tetragonal CdSiAs2 (P-4m2) / PET-OMAD-S (machine-learned potential) / Hill-averaged shear modulus G_H 26.99 GPa / VRH-averaged elastic modulus E 71.09 GPa / second-order elastic constant C11 97.86 GPa / second-order elastic constant C12 39.72 GPa / second-order elastic constant C13 52.34 GPa / second-order elastic constant C33 99.17 GPa
monoclinic BaAs3 (C2/m), -0.8% biaxial strain parallel to (001) / PET-OMAD-S (machine-learned potential) / wavenumber of the lowest-lying optical phonon at the Brillouin zone centre (negative if imaginary) 35.18 cm-1
tetragonal Ta2YSi2C (P4/mmm) / DFT-r2SCAN / c-axis resistivity–mean free path product 30.57 10⁻¹⁶ Ω m²
RuPt (Pm-3m), on the lattice of RuAl / DFT-r2SCAN (remark: without LO-TO splitting) / highest Γ-point phonon frequency 222 cm-1
alpha-SnS (Pnma), -2.25% uniaxial strain along [010] / DFT-r2SCAN (remark: without LO-TO splitting) / highest Γ-point phonon frequency 297 cm-1
orthorhombic RhIrCa (Imma) / DFT-r2SCAN / volume per atom 17.7 Å³ per atom
rhombohedral ordered Mg0.25Cd0.75S0.25Te0.75 (R3m) / TM / volume per atom 31.6 Å³ per atom
trigonal VW3NbC5 (P3m1) / HISS / calculated energy band gap 0.00 eV
orthorhombic ordered In0.5Ga0.5Te (Pmn21) / DFT-PBEsol / ρ_calc 6.512 g/cm³ / average nearest-neighbour interatomic distance 2.740 Å / a 4.292 Å / b-axis length 11.33 Å / c-axis lattice parameter 4.612 Å / mean Te-site bond distance (CN = 3) 2.817 Å
trigonal Zn5MgS4Se2 (P3m1) / MACE-MPA-0 (machine-learned potential) / second-order elastic constant C44 22.58 GPa / Poisson's ratio ν_H in the Hill approximation 0.309 / v_L (polycrystal) 4.892 km s⁻¹ / v_t (polycrystal) 2.572 km s⁻¹ / Debye temperature from elastic constants 306.1 K
rhombohedral Al2Ga4BSb7 (R3m) / MS-B86bl / near-Fermi-level density of states (DOS, window half-width ≈ 0.4 eV) 0.051 states/eV per atom
cubic Sn3GaAu4Mg4 (P-43m), lattice parameters set to Mg4Au4Al3Ga values / DFT-PBEsol / wavenumber of the lowest-lying optical phonon at the Brillouin zone centre (negative if imaginary) 66.80 cm-1